trigonal Au3FeF6 (P-31m, #162) / r2SCAN+U / formation energy -1.38 eV per atom
triclinic TlAs4O6F (P1, #1) / rev-vdW-DF2 / formation energy -1.31 eV per atom
rhombohedral YLuCl6 (R-3, #148) / r2SCAN+rVV10 / formation energy -2.64 eV per atom
hexagonal Ru3LuB2 (P6/mmm, #191) / PBE / formation energy -0.46 eV per atom
hexagonal OsMn3H (P63/mmc, #194) / r2SCAN / formation energy -0.03 eV per atom
Y4P3 (I4/mmm) / r2SCAN+rVV10 / formation energy -1.58 eV per atom
cubic Co2MnW (Fm-3m, #225) / r2SCAN / formation energy -0.07 eV per atom
monoclinic MoV2O6 (C2/m, #12) / r2SCAN+U / formation energy -2.31 eV per atom
monoclinic SnCoF4 (C2/c, #15) / r2SCAN+U / formation energy -2.37 eV per atom
Rh2O3(II)-type Al2O3 / HSE06 / formation energy -3.05 eV per atom [lab value: Al2O3 (α, R-3c): formation enthalpy = -1675.7 kJ/mol]
trigonal SnLi2N2 (P-3m1, #164) / r2SCAN+rVV10 / formation energy -0.43 eV per atom
monoclinic NaCuSO4F (C2/c, #15) / r2SCAN / formation energy -1.69 eV per atom
orthorhombic ordered K0.5Na1.5P3 (Fmm2, #42) / r2SCAN+rVV10 / formation energy -0.44 eV per atom
Li5Co3Mn2O10 (C2) / r2SCAN / formation energy -1.90 eV per atom
orthorhombic MnNiZnO4 (Imma, #74) / r2SCAN+U / formation energy -1.69 eV per atom
Pb3ZrF10 (Pnma) / PBE0 / formation energy -2.98 eV per atom
rhombohedral WBa3O6 (R-3c, #167) / r2SCAN / formation energy -2.90 eV per atom
cubic PtNa2Br6 (Fm-3m, #225) / r2SCAN+rVV10 / formation energy -0.92 eV per atom [lab value: PtNa2Br6 (phase not stated): formation enthalpy = -221.8 kcal/mol, or -1.069 eV/atom (298 K)]
tetragonal Ga3K2 (I4/mmm, #139) / r2SCAN / formation energy -0.23 eV per atom
rhombohedral RuK2SbO6 (R3, #146) / r2SCAN / formation energy -1.56 eV per atom
tetragonal MnCsF4 (P4/mbm, #127) / r2SCAN+U+rVV10 / formation energy -2.97 eV per atom
orthorhombic NiHPO4·H2O (Cmc21, #36) / r2SCAN+U / formation energy -1.66 eV per atom
hexagonal Hg2Ca (P6/mmm, #191) / r2SCAN / formation energy -0.53 eV per atom [lab value: Hg2Ca (phase not stated): formation enthalpy = -169 kJ/mol (298 K, Knudsen effusion mass spectrometry)]
FeB4 (Pnnm) / r2SCAN / formation energy -0.09 eV per atom
cubic MnAgF3 (Pm-3m, #221) / HSE06 / formation energy -2.13 eV per atom
CsNaFe2O4 (C2221) / r2SCAN / formation energy -1.72 eV per atom
orthorhombic ZrK2P2 (Ibam, #72) / PBE / formation energy -0.72 eV per atom
HgThSe2 (Amm2) / HSEsol / formation energy -1.31 eV per atom
orthorhombic CuCsF3 (Pbcn, #60) / r2SCAN / formation energy -2.34 eV per atom
S2O7I3Cl3 (P1) / r2SCAN+D4 / formation energy -0.75 eV per atom
monoclinic SbAsO4 (P21/m, #11) / r2SCAN+rVV10 / formation energy -1.41 eV per atom
GdPtZn2 (I4/mmm) / r2SCAN / formation energy -0.60 eV per atom